{"compound": "orthorhombic Na₅InO₄", "space_group": "#18", "method": "r²SCAN", "total magnetic moment per atom [Bohr magnetons per atom]": 0.0}
{"compound": "Mn3As", "space_group": "Cmcm", "method": "r²SCAN", "total magnetic moment per atom [Bohr magnetons per atom]": 0.0}